Simulation summary

rev-vdW-DF2//r²SCAN+rVV10 predicts that the ligand transfer F* + SiHCl(CH3)2 → H* + SiFCl(CH3)2, which hands H to a top Zr atom (originally bonded to 5 F and 3 O) on fluorinated monoclinic ZrO2(-111) surface at a F coverage of 18.0 nm⁻² (1.33 nm² surface cell) (remark: r2SCAN+rVV10 missed its lab check on barriers; the starting site has a lower form; the surface is metastable, as it has a lower form) has an E(TS) − E(adsorbed state) of 1.06 eV, a ΔETS (relative to the separated reactants) of 0.56 eV and a reverse activation barrier relative to the adsorbed products of 0.30 eV.
HSE06 predicts that tantalum replacing gallium in monoclinic Ga2O3 (charge +1, spin 1/2, on the Ga site with 6 O at a mean 2.00 Å, about Cs symmetry, nucleus: O with 2 Ga at 1.85 to 1.97 Å and 1 Ta at 2.01 Å, 2.01 Å from the atom with the most spin, mean of 2 alike) (remark: sensitive to the k-mesh) has a ¹⁷O Fermi contact term of 4.17 MHz, an A_dip(¹⁷O) (A∥ = A_iso + 2A_dip) of -4.34 MHz, a spin-up minus spin-down electron count in the atom's Voronoi cell of 0.049 electrons, a l = 0 projected spin population in the atom's PAW sphere of -0.001 electrons and a spin-up minus spin-down p occupation in the atom's PAW sphere of 0.002 electrons.
HISS gives a Si dangling bond (backed by two Si and one O) near the interface of Al2O3 on Si(001) (0.6 Å into the Si from interface 2, the lower (001) face of Si against Al2O3, total charge 0, reaction: Si-F + H2O → Si-OH + HF) (remark: one path at one site in one model; an end point may not be fully relaxed; the path dips below its end; not checked against measurements) an E_final − [E(isolated neutral passivated site) + E(H2O, gas)] of 0.61 eV.
transition-state theory on HSE06-D3(BJ)//r²SCAN+rVV10 predicts that the reaction GeH3SiH3(g) + H* → SiH3* + GeH4(g) (exchange with a surface group; the molecule's Si atom gives one of its own H atoms to the leaving group, and takes the surface's) at a surface Si atom on H-covered Si(111) (1.15 nm² cell) (remark: not checked against measurements) has a log10 of the reaction rate per free site (s⁻¹) from the gas phase at 1 Torr and 400 °C of -9.3, a log10 of the reaction rate per free site (s⁻¹) from the gas phase at 1 Torr and 600 °C of -6.6, a log10 of the reaction rate per free site (s⁻¹) from the gas phase at 1 Torr and 800 °C of -4.8, a log10 of the reaction rate per free site (s⁻¹) from the gas phase at 1 Torr and 1000 °C of -3.6, a decadic logarithm of the unimolecular rate constant (s⁻¹) for reaction of the adsorbed complex at 400 °C of -1.3 and a decadic logarithm of the unimolecular rate constant (s⁻¹) for reaction of the adsorbed complex at 600 °C of 1.8.
r²SCAN+rVV10 gives one Ti atom on free-standing monolayer 1T-ZrS2 with two S vacancies, one in each face and as close as they can be (where it lands) a QB(Ti) of 1.27 e and a Hirshfeld spin population of Ti, N↑ − N↓ of 0.18 μ_B.
r²SCAN+rVV10 gives an interstitial of Si within the atomic layer of free-standing single-layer WSi2N4 (remark: the same atoms are lower as another defect; not checked against measurements) a formation energy when neutral (from diamond-structure Si) of 8.77 eV.
HSE06 gives sulfur replacing oxygen complexed with hydrogen in an interstitial position in quartz (SiO2) (P3_221, No. 154) (ground-state structure at each charge state q) (remark: not checked against measurements) a relaxation volume in charge state +1 with the Fermi level at the valence band maximum of 17.8 Å³, a charge-state +1 relaxation volume, Fermi level pinned to the conduction band edge of 34.6 Å³, a change in formation energy per unit tensile biaxial strain in the (001) plane for charge state +1 with the Fermi level at the valence band maximum of -63 meV/%, a rate of change of the formation energy with uniaxial-stress tensile strain along [100], q = +1, Fermi energy at the valence band edge, lowest value over orientations of -55 meV/% and a strain coefficient of the formation energy (tension positive) for uniaxial loading along [100] with free lateral relaxation, most positive over orientations, charge +1, Fermi level at EV of -13 meV/%.
LAK with a full core hole on r²SCAN geometries gives an O atom (neighbours In at 2.12 Å (which has 5 O), In at 2.20 Å (6 O), In at 2.31 Å (6 O), In at 2.33 Å (5 O)) in amorphous In-Ga oxide (In:Ga = 2:1) (defect-free, quenched sample 1, 1 eV broadening, energy scale calibrated to ZnO's measured peak) (remark: not checked against measurements; a learned potential made the glass) an O K-edge XAS peak cross-section (1st of 3 peaks) of 1.31 Mb, an O K-edge absorption cross section at the 2nd of 3 peaks of 0.93 Mb and a maximum cross-section of the 3rd of 3 peaks in the O K-edge absorption spectrum of 0.46 Mb.
PBEsol on rescaled r²SCAN geometries predicts that a free-standing 0.75 nm diameter [10-10] nanowire of Pt2Al3 (P-3m1) (20 atoms per repeat, as Al12Pt8) (remark: partly reconstructed from the ideal cut; a lower structure may have been missed) has a computed bandgap of 0.10 eV.
TASK on r²SCAN geometries predicts that P-site-doped BP (F-43m) with 6.7×10²⁰ Ge atoms per cm³ (1.56% of that sublattice) (periodic dopants in the neutral charge state, lattice vectors of the r2SCAN-relaxed undoped host, spin-orbit effects omitted) (remark: not checked against measurements) has a host-core-aligned shift of the valence band maximum (VBM) with doping of 0.133 eV, an unfolded spectral weight of the valence band maximum of 92 %, a fraction of the valence band edge state on germanium of 4.1 %, a dopant-induced CB edge shift (host-core reference) of 0.040 eV, an unfolded weight at the conduction band edge Ec of 99 % and a Ge character at the bottom of the conduction band of 0.4 %.
r2SCAN predicts that an O atom (bonded to 2 In and 2 Zn; 2.74 Å from the defect) at an O vacancy with one H 4.4 Å away (charge -1; as H on metal; the missing O was bonded to 2 In and 2 Zn; the metals nearest to the vacant site are In at 1.8 Å, In at 2.0 Å, Zn at 2.2 Å, Zn at 3.2 Å and In at 3.5 Å) in amorphous indium zinc oxide with an atomic In:Zn ratio of 2:1 (remark: such values missed their lab check; a learned potential made the glass; the structure isn't a minimum in HSE06; it may ionize in a larger cell; metals trap two of the electrons, and in HSE06 such forms are almost never as stable as charge +1) has a C_Q(¹⁷O) of -1.74 MHz and an asymmetry ηQ of the quadrupole coupling tensor of 0.33.
r²SCAN+rVV10 on rev-vdW-DF2 geometries gives an ordered monolayer of the amine C10H6F17N (R-NH2 → RNH2*, R = 1H,1H,2H,2H-perfluorodecyl) on clean Pt(111) (remark: not checked against measurements; a small difference, which magnifies errors) a grafting energy per additional molecule between grafting densities of 2.50 and 3.00 nm⁻² (negative = favourable) of -1.9 eV and a grafting energy per additional molecule between grafting densities of 3.00 and 3.75 nm⁻² (negative = favourable) of -1.5 eV.